Computed values

the reactant complex of the gas-phase silylation Sc(N(CH3)2)3 + Si2H6 → Sc(N(CH3)2)2(SiH3) + SiH3N(CH3)2 (singlet) was studied in PW6B95-D3(BJ)//ωB97X-D3(BJ) (remark: not checked against measurements), where its H_rel (298 K, separated reactants as zero) equals -44.6 kJ/mol. Within r2SCAN-D4/SMD//B3LYP-D4 with 12 explicit outer waters, the reaction [Sn(C₂H₄NO₂)(H₂O)₂]⁺ + C₂H₄NO₂⁻ ⇌ [Sn(C₂H₄NO₂)₂] + 2 H₂O in aqueous solution (ligand, in any protonation state: glycinate) (remark: the same calculation in ωB97M-V/SMD missed its lab check; the method's mean absolute error on like measurements is 2.9 log units) is found to have a log10 of the association constant at 25 °C of 3.8. CoCl₂ adsorbed on (110)-oriented, Al/Co-terminated CoAl after prior adsorption of 3.3 CH₃CH(CH₂)CH₃ per nm² (simulation cell of 0.91 nm² in the surface plane) was studied in rev-vdW-DF2 (remark: this method missed its lab check on clean surfaces; it may split as it lands), where its adsorption energy difference from the bare surface (positive if weaker) equals 0.04 eV. Within transition-state theory on r2SCAN+rVV10 with RPBE's prefactor, Cu adatom at a close-packed Ni(100) step (remark: this method missed its lab check on barriers) is found to have a per-path rate constant for interlayer hopping down the step at 25 °C of 2e-05 s⁻¹, a per-path rate constant for interlayer hopping down the step at 100 °C of 0.058 s⁻¹, a per-path rate constant for interlayer hopping down the step at 250 °C of 510 s⁻¹ and a per-path rate constant for interlayer hopping down the step at 400 °C of 78000 s⁻¹. Within PBE0-D3(BJ)/SMD//B3LYP-D4, the aqueous oxidation of the Ge-H bond of GeH3-H by H2O2 with HCl (3 further explicit waters, etchant at 1 mol/L, its parts already together, one-step oxidation) (remark: this method missed its lab check) is found to have a free energy of the pre-reaction complex with respect to the isolated reactants at 25 °C of 21.0 kJ/mol, a ΔG‡ relative to separated reactants (Ge-O and H-O forming, Ge-H and O-O breaking, 25 °C) of 109.4 kJ/mol and a Gibbs energy ΔG of the post-reactive complex relative to the reactants at infinite separation (25 °C) of -359.7 kJ/mol. Within r2SCAN molecular dynamics, one impact of a neutral 35 eV Ar atom on Mo(110) covered by a half-monolayer O adlayer in threefold hollows, (2×1) periodicity (incident along the normal, on a line that passes 0.97 Å from Mo 0.1 Å below the top and 1.70 Å from Mo at the top, slab at 0 K, depths below the host's highest atom, negative above it) (remark: one trajectory, not a mean) is found to have a projectile nearest-neighbour distance after 29.4 fs of 1.67 angstrom, a projectile nearest-neighbour distance after 41.7 fs of 2.02 angstrom, a projectile nearest-neighbour distance after 53.3 fs of 2.06 angstrom, a projectile nearest-neighbour distance after 64.6 fs of 2.60 angstrom, a projectile nearest-neighbour distance after 85.3 fs of 3.37 angstrom and a projectile nearest-neighbour distance after 95.6 fs of 3.73 angstrom. Within r2SCAN, an O atom (bonded to 2 In and 2 Zn; 3.42 Å from the defect) at interstitial H (charge +1; as a hydroxyl; nearest metals Zn at 2.4 Å, In at 2.8 Å, In at 2.8 Å, In at 2.9 Å and In at 3.2 Å) in amorphous In-Zn oxide (In:Zn = 2:1) (remark: not checked against measurements; a learned potential made the glass; without the cell's charged background, about 0.2 eV higher per unit of positive charge; with the core hole its sign may differ) is found to have an initial-state O 1s core-level shift (CLS) from the mean O binding energy in the defect-free film of 0.41 eV and an initial-state O 1s core-level binding energy shift relative to the same atom in the defect-free structure of 0.27 eV. Within dielectric-dependent r2SCAN hybrid on r2SCAN geometries, interstitial Ge at the perfect 60° dislocation in Si [Fd3̄m, no. 227] (Burgers vector 1/2⟨110⟩, line along ⟨110⟩, glide plane (111), core structure: glide set, with a 5/7 ring and its core atoms paired along the line, one defect per 15.4 Å of line) (remark: the same calculation in r2SCAN missed its lab check) is found to have an Eb to the dislocation (Eb > 0 attractive), EF at midgap, q_core = 0, q_bulk = +2 of 2.50 eV. Within r2SCAN+rVV10, OH/H₂O-terminated AlN(0001) (3:1, one ligand on every top Al) after HCl adsorption at 8.0 nm⁻² (lateral cell area of 1.00 nm²) (remark: a rebuilt layer, which a real surface needn't reach; from a provisional projection; the polar slab has an unscreened field; the starting surface has a lower form) is found to have an initial-state average ICOHP of the back bonds to Al left unbroken, for surface N that gains 1 added H neighbors of -5.73 eV and a mean ICOHP of the intact N–Al back bonds after modification, for surface N bonded to 1 added H of -5.81 eV. Within r2SCAN-D4//ωB97X-D3(BJ), an intermediate in the gas-phase protonolysis reaction PtF₅I + HI → PtF₄I₂ + HF (triplet, whose only reacting bonds are the old Pt-F and the new H-F) (remark: not checked against measurements; strong spin-orbit coupling is left out) is found to have a H_rel (298 K, separated reactants as zero) of -134.4 kJ/mol. Within ωB97M-V/C-PCM//B3LYP-D4, the aqueous cleavage of the Si-O bond of the silicon oxynitride cluster model Si(NH₂)₃-OSiH₃ by HF with HCl (3 extra explicit H2O, [preassociated etchant] = 1 M, associative alternative to the lowest-energy path found) (remark: this method missed its lab check) is found to have a largest free energy barrier at 25 °C measured from the reactants or any preceding minimum of 95.4 kJ/mol. the dissociation of adsorbed IrF₆ into adsorbed IrF₅ and F on O-precovered Ir(111) (7.8 O atoms per nm²) (simulation cell of 1.03 nm² in the surface plane) was studied in r2SCAN+rVV10//rev-vdW-DF2 (remark: the same calculation in rev-vdW-DF2 missed its lab check on clean surfaces' barriers), where its Ea from the adsorbed reactant equals 1.02 eV, its TS energy vs. gas-phase reactant equals -1.12 eV and its change in transition-state energy from the clean surface, with both energies relative to the gas equals 1.63 eV. Within PBEsol on HSE06 geometries, vanadium (V, which isn't a vacancy) on Zr's site in monoclinic ZrO2 [P21/c] (charge -2, spin 3/2, about C1 symmetry, nucleus: V with 6 O at 2.05 to 2.30 Å, part of the defect and with the most spin) (remark: not checked against measurements) is found to have a ⁵¹V quadrupolar coupling constant of 0.96 MHz. Mn on Ga's site in zinc-blende GaP [F-43m] (net spin 4 μB at charge 0 and 5 μB at charge -1) was studied in DD-r2SCAN + one-dimensional multiphonon theory with HSE06 coupling (remark: from an extrapolated curve; other routes probably dominate; such values missed their lab check badly, and real capture can be far faster), where its direct non-radiative multiphonon capture cross-section for holes at 300 K, defect initially in charge state -1 equals 1.1e-15 cm². Within ωB97M-V/C-PCM//B3LYP-D4, the aqueous cleavage of the Si-N bond of Si(OSiH3)2(NH2)-NHSiH3 (a cluster model of silicon oxynitride) by water (helped by NH3) (3 further explicit waters, etchant at 1 mol/L, an alternative to the lowest path found, associative path) (remark: this method missed its lab check; ωB97M-V's Si-N barriers are far below those from measured etch rates) is found to have a largest free energy barrier at 25 °C measured from the reactants or any preceding minimum of 63.0 kJ/mol. the gas-phase oxidative addition Ru(CH2CHCH2)2 + HCl → RuH(CH2CHCH2)2Cl was studied in ωB97M-V//ωB97X-D3(BJ) (remark: this method missed its lab check on transition metals' reaction enthalpies; a species has a lower, rearranged form), where its ΔH of reaction at 298 K equals -127.1 kJ/mol, its reaction Gibbs energy ΔrG at 100 °C and 1 bar equals -72.4 kJ/mol, its reaction Gibbs energy ΔrG at 200 °C and 1 bar equals -57.3 kJ/mol, its reaction Gibbs energy ΔrG at 300 °C and 1 bar equals -42.3 kJ/mol and its reaction Gibbs energy ΔrG at 400 °C and 1 bar equals -27.3 kJ/mol. polar orthorhombic (Pca21) ZrO2 with Nd on 6.25% of the cation sites and compensating vacancies on 1.56% of the O sites ((001) film at 0% biaxial strain, one quasi-random Zr30Nd2O63 cell, lowest unconstrained path found for polarization reversal in 32 formula units) was studied in HSE06 on r2SCAN+rVV10 geometries (remark: 4f levels left out), where its calculated Eg (at the transition state) equals 4.97 eV. initially bare Nb(110), after adsorbing 6.5 S per nm² (0.92 nm² cell) was studied in rev-vdW-DF2//r2SCAN+rVV10 (remark: r2SCAN+rVV10 missed its lab check on level shifts), where its E_vac − EF equals 5.39 eV and its ΔWF vs. unmodified surface equals 0.67 eV. An O atom (bonded to 3 Al at 1.77 to 1.82 Å; 2.2 Å from the defect's centre; 2.8 Å into the amorphous Al2O3 from the interface) at an O vacancy (charge 0; 2.6 Å into the amorphous Al2O3 from the interface) in a stack of amorphous Al2O3 on amorphous SiO2 was studied in PBEsol ΔSCF on HSE06 geometries (remark: atoms' shifts narrowly missed their lab check; one small model of the interface), where its O 1s chemical shift relative to the same atom in the absence of the defect equals 0.02 eV, its ΔEB^initial(O 1s) vs. the same atom without the defect equals 0.24 eV and its screening part of the defect-induced O 1s core-level shift (same atom, with vs. without the defect) equals -0.22 eV. Interstitial F in bixbyite In2O3 [Ia-3] (net spin 2 μB at charge +1 and 1 μB at charge 0) was studied in HISS (remark: the same atoms are lower as another defect; the host itself traps this carrier about as well; this method missed its lab check), where its (+/0) defect level above the top of the valence band equals 0.62 eV and its (+/0) defect level below the bottom of the conduction band equals 2.93 eV. A nearest-neighbor Ga_Hf–W_Hf pair in ordered Hf₀.₅Zr₀.₅O₂ [Pc, no. 7] (ordered alloy, lowest-energy configuration for each charge state) was studied in r2SCAN (remark: not checked against measurements), where its Ω_rel at q = 0 equals -4.8 Å3. diffusion of the pair of substitutional S and a vacancy on Al sites along the Σ5 (310)[001] symmetric tilt grain boundary in θ-CuAl2 was studied in r2SCAN (remark: not checked against measurements), where its defect segregation energy, E_seg, from the CuAl₂ bulk to the boundary (negative for attraction) equals -1.62 eV. Within LAK ΔSCF on r2SCAN geometries, an O atom (neighbours Ga at 1.92 Å (which has 5 O), Zn at 2.03 Å (4 O), In at 2.19 Å (4 O), In at 2.27 Å (6 O); 2.66 Å from the defect) at an O vacancy holding two H (charge 0; as two H on metals; the missing O was bonded to 1 In, 1 Ga and 1 Zn; nearest metals Ga at 1.7 Å, Zn at 2.1 Å, In at 2.2 Å, Zn at 3.4 Å and Ga at 3.5 Å) in amorphous In-Ga-Zn oxide (In:Ga:Zn = 2:1:2) (remark: not checked against measurements; a learned potential made the glass) is found to have a core-electron binding energy shift ΔCEBE of O 1s from the O mean in the defect-free film of 0.31 eV. Within r2SCAN+rVV10, a (001) slab of ZrO₂ in the monoclinic P21/c phase between shorted Pt(110) capacitor plates (8 cation planes thick, clamped to the polar phase's lattice, twofold axis a along the polar phase's long axis, fcc Pt strained to fit the film, abrupt single-domain model, at the wider of its two interfaces) (remark: not checked against measurements; the electrode is strained by up to 5.3%; an electrode reconstructed; the film reconstructed here) is found to have a height of the first electrode layer above the film's outermost cations of 2.66 angstrom, a vertical buckling in the electrode's terminating layer at the interface of 1.32 angstrom, a Bader charge summed over the near half of the electrode, per interface area of -0.49 e/nm², an average net charge on the film's outermost oxygen atoms from Bader analysis of -1.16 e and a max. height of film O above the film's terminating cation layer of 1.27 angstrom. GaSb [F4̄3m, no. 216] ([100] compression with full transverse and shear relaxation) was studied in RPBE, where its compressive Cauchy stress at a compressive strain of 12% equals 4.80 GPa, its compressive Cauchy stress at a compressive strain of 14% equals 5.07 GPa, its compressive Cauchy stress at a compressive strain of 16% equals 5.15 GPa, its compressive Cauchy stress at a compressive strain of 18% equals 5.16 GPa and its compressive Cauchy stress at a compressive strain of 20% equals 4.97 GPa. Within HSE06 on r2SCAN geometries, an O atom (bonded to 2 In, 1 Ga and 1 Zn; 3.90 Å from the defect) at interstitial H (charge -1; as a hydroxyl; nearest metals In at 2.6 Å, Ga at 2.8 Å, In at 2.9 Å, Ga at 3.0 Å and In at 3.1 Å) in a-In–Ga–Zn–O with cation ratio In:Ga:Zn = 2:3:1 (remark: such values missed their lab check; a learned potential made the glass; metals trap two of the electrons, and in HSE06 such forms are almost never as stable as charge +1; includes a lasting rearrangement of the glass) is found to have a ¹⁷O quadrupolar coupling constant C_Q of -3.05 MHz. Within LAK on r2SCAN geometries, an O atom (bonded to 2 Ga and 1 Zn; 2.92 Å from the defect) at an O vacancy (charge 0; the missing O was bonded to 3 Ga; nearest metals Ga at 1.6 Å, Ga at 1.7 Å, Zn at 3.4 Å, Zn at 3.4 Å and Ga at 3.5 Å) in gallium zinc oxide (amorphous, 2 Ga per 1 Zn) (remark: such values missed their lab check; a learned potential made the glass; includes a lasting rearrangement of the glass; the sign means little, as η is near 1) is found to have a ¹⁷O quadrupolar coupling constant C_Q of -4.06 MHz. Cr migration by the vacancy mechanism in V2AlC [P63/mmc] (on Al's site, paired with a vacancy of Al) was studied in PBEsol on r2SCAN geometries, where its μ(Cr) at the transition state equals 2.09 μB. the reaction Ni(tmeda)Cl2* → NiCl2* + tmeda* on Al/Ni-terminated NiAl(110) precovered with 11.0 H per nm² (1.64 nm² cell, tmeda: tetramethylethylenediamine) was studied in harmonic transition-state theory on RPBE//rev-vdW-DF2 (remark: only an estimate, as no saddle converged; may be too fast, as any rise to the separated fragments isn't counted; may be bound too weakly, as this method favours another spin), where its log10 of the rate constant of the forward reaction in s⁻¹ at 200 °C equals 6.8, its log10 of the rate constant of the forward reaction in s⁻¹ at 300 °C equals 7.9 and its log10 of the rate constant of the forward reaction in s⁻¹ at 400 °C equals 8.7. Within r2SCAN-D4/SMD//B3LYP-D4, Si–N bond scission by N(CH₃)₄⁺/OH⁻ in water for the Si(NH₂)(OH)₂-NHSiH₃ cluster model of silicon nitride (with 3 extra water molecules treated explicitly, 1 mol L⁻¹ preassembled etchant, via an associative pathway) (remark: this method missed its lab check) is found to have a Gibbs energy ΔG of the post-reactive complex relative to the reactants at infinite separation (25 °C) of -42.4 kJ/mol. A surface Hf atom (bonded to 5 O and H, and to Si of the adsorbate; 0.9 Å below the adsorbate-free surface's top heavy atom) beside intact adsorbed SiHMe3 on bare m-HfO₂(001) surface (0.95 nm⁻² coverage) was studied in r2SCAN+rVV10 (remark: the surface is metastable, as it has a lower form; at best metastable, as a reacted form is lower), where its minimum Hf–O bond length equals 1.97 angstrom, its longest Hf–O bond equals 2.27 angstrom, its r(Hf-H) equals 2.14 angstrom and its d(Hf–Si_ads) equals 3.25 angstrom. Within transition-state theory on RPBE with r2SCAN+rVV10's prefactor, a single N adatom on bare WC(0001), ending in W (remark: the same calculation in r2SCAN+rVV10 missed its lab check on barriers) is found to have a jump rate per path along the easiest diffusion direction at 25 °C of 0.00036 s⁻¹, a jump rate per path along the easiest diffusion direction at 100 °C of 0.74 s⁻¹, a jump rate per path along the easiest diffusion direction at 250 °C of 4500 s⁻¹ and a jump rate per path along the easiest diffusion direction at 400 °C of 560000 s⁻¹.